cristobalite-like GeSe2 (I-42d), Ce on Ge's site by r²SCAN+rVV10 (remark: this charge state isn't settled) -> nearest-neighbour Ce–Se distance, charge state +2 2.72 Å, Ce off-site displacement, q = +2 2.02 Å, nearest-neighbour Ce–Se distance, charge state 0 2.73 Å, Ce off-site displacement, q = 0 1.03 Å, nearest-neighbour Ce–Se distance, charge state -1 2.78 Å, Ce off-site displacement, q = -1 1.15 Å